DFT (PBEsol) run on InGa2AlSb4 in Amm2, neutral antisite aluminum on the gallium sublattice (Al_Ga), 32-atom supercell, elemental reference states finished: ΔEf = 0.0 eV
WC run on FeCoP4 in P2/m, neutral cobalt-site vacancy (V_Co), 24-atom supercell, elemental reference states (remark: doubtful: it includes the strain energy of another functional's geometry) finished: ΔEf = 3.5 eV
PET-MAD-S 1.6 (machine-learned potential) run on SrMg4Pd2 in P4_2/mnm, neutral antisite magnesium on the palladium sublattice (Mg_Pd), 28-atom supercell, elemental reference states finished: ΔEf = 2.0 eV
DFT (PBEsol) run on Ti2VRuO6 in R3, neutral Ti-on-Ru antisite, 40-atom cell, from the pure elements (remark: doubtful) finished: ΔEf = -5.3 eV
SCAN+rVV10 run on LaYBC2 in I4mm, neutral lanthanum-site vacancy (V_La), 25-atom supercell, elemental reference states (remark: doubtful: it includes the strain energy of another functional's geometry) finished: ΔEf = 3.2 eV
rVV10 run on PbBi2Po4 in R-3m, neutral Pb-on-Bi antisite, 28-atom cell, from the pure elements finished: ΔEf = 0.1 eV
BEEF-vdW run on FeCo2PdNi4 in P-4m2, neutral palladium-site vacancy (V_Pd), 32-atom supercell, elemental reference states (remark: doubtful: it includes the strain energy of another functional's geometry) finished: ΔEf = 1.5 eV
r2SCAN+rVV10 run on TaMoS3Te in Pm, neutral S vacancy (site 6 of 6), 24-atom cell, from the pure elements finished: ΔEf = 3.3 eV
DFT (PBEsol) run on CaMgPO4F in C2/c, neutral magnesium-site vacancy (V_Mg), 48-atom supercell, elemental reference states finished: ΔEf = 9.9 eV
DFT (PBEsol) run on Sc5Si3 in P6_3/mcm, neutral scandium-site vacancy (V_Sc) (8-fold site), in the silicon-rich limit, using a cell of 32 atoms finished: ΔEf = 1.6 eV
HSE06 hybrid DFT run on Pb2CdSn2S5 in C2/m, neutral antisite tin on the lead sublattice (Sn_Pb), 30-atom supercell, elemental reference states (remark: doubtful: the cells may differ in a second way, such as a distortion that only some of them made, so their differences needn't come from the stated change) finished: ΔEf = 0.3 eV
r2SCAN meta-GGA run on TaRu3 in P63/mmc, neutral Ru vacancy, 24-atom cell, Ru-rich finished: ΔEf = 2.1 eV
DFT (PBEsol) run on Zn8STe7 in R3m, neutral tellurium-site vacancy (V_Te) (site 5 of 7), 48-atom supercell, elemental reference states (remark: doubtful: the cells may differ in a second way, such as a distortion that only some of them made, so their differences needn't come from the stated change) finished: ΔEf = 3.1 eV
SevenNet-l3i5 (machine-learned potential) run on Rh3Pd in I4/mmm, neutral palladium-site vacancy (V_Pd), in the palladium-rich limit, using a cell of 32 atoms finished: ΔEf = 0.8 eV
BEEF-vdW run on Pt4NiCu11 in Fmmm, neutral Cu vacancy (site 3 of 5), 32-atom cell, from the pure elements (remark: doubtful: it includes the strain energy of another functional's geometry) finished: ΔEf = 0.9 eV
r2SCAN-L run on Mg3AgCu2 in P4/mmm, neutral Cu vacancy, 24-atom cell, from the pure elements (remark: doubtful: it includes the strain energy of another functional's geometry) finished: ΔEf = 0.5 eV
rVV10 run on Ta3WS7Se in Cm, neutral sulfur self-interstitial (S_i), 36-atom supercell, elemental reference states finished: ΔEf = 1.6 eV
HSE06 hybrid DFT run on dititanium carbide in P-3m1, neutral titanium self-interstitial (Ti_i), in the titanium-rich limit, using a cell of 27 atoms (remark: doubtful: it includes the strain energy of another functional's geometry) finished: ΔEf = 4.2 eV
HSE06 hybrid DFT run on In4Ga2AlP7 in R3m, neutral antisite aluminum on the gallium sublattice (Al_Ga) (site 1 of 2), 42-atom supercell, elemental reference states (remark: doubtful: it includes the strain energy of another functional's geometry) finished: ΔEf = -0.5 eV
PET-OMat-S+D3(BJ) (machine-learned potential) run on Rb2CaMgSb2 in P-4m2, neutral calcium-site vacancy (V_Ca), 24-atom supercell, elemental reference states finished: ΔEf = 3.6 eV
HSE06 hybrid DFT run on SrAg2Zn in R3m, neutral zinc-site vacancy (V_Zn), 32-atom supercell, elemental reference states (remark: doubtful: it includes the strain energy of another functional's geometry) finished: ΔEf = 0.7 eV
r2SCAN+D3(BJ) run on Hf2SnSe5Te in Cm, neutral tin self-interstitial (Sn_i), 27-atom supercell, elemental reference states finished: ΔEf = 0.2 eV
r2SCAN+D3(BJ) run on Ta2W2S3Se5 in Pm, neutral W vacancy (next to 1 S and 5 Se), 24-atom cell, from the pure elements finished: ΔEf = 4.8 eV
mBEEF run on NbMo3S2Se6 in Cm, neutral S-on-Se antisite (site 2 of 6), 24-atom cell, from the pure elements (remark: doubtful: it includes the strain energy of another functional's geometry) finished: ΔEf = -0.4 eV
HSE06 hybrid DFT run on potassium hexafluoropalladate(IV) in P-3m1, neutral potassium-site vacancy (V_K), 27-atom supercell, elemental reference states (remark: doubtful: it includes the strain energy of another functional's geometry) finished: ΔEf = 7.5 eV
DFT (PBEsol) run on In7GaAs7Sb in Cm, neutral antisite indium on the arsenic sublattice (In_As) (site 5 of 5), 32-atom supercell, elemental reference states (remark: doubtful) finished: ΔEf = 1.9 eV
DFT (PBEsol) run on LaCo2BP in I4mm, neutral phosphorus-site vacancy (V_P), 25-atom supercell, elemental reference states finished: ΔEf = 3.7 eV
HSE06 hybrid DFT run on Nb12Pd3In in Pmmm, neutral palladium-site vacancy (V_Pd) (site 2 of 2), 32-atom supercell, elemental reference states (remark: doubtful: it includes the strain energy of another functional's geometry) finished: ΔEf = 4.2 eV
PET-OMat-S (machine-learned potential) run on Ru8GeSi7 in P4/mmm, neutral Si vacancy (site 5 of 5), 32-atom cell, from the pure elements finished: ΔEf = 1.5 eV
MACE-MPA-0 (machine-learned potential) run on Pt4GaSn in P4/mmm, neutral antisite platinum on the gallium sublattice (Pt_Ga), 24-atom supercell, elemental reference states finished: ΔEf = 2.6 eV
SevenNet-l3i5 (machine-learned potential) run on Sc5CO5 in C2/m, neutral oxygen-site vacancy (V_O) (site 3 of 3), 33-atom supercell, elemental reference states finished: ΔEf = 6.6 eV
DFT (PBEsol) run on Sc5Ga2Te in Fmmm, neutral Ga vacancy, 32-atom cell, from the pure elements finished: ΔEf = 2.4 eV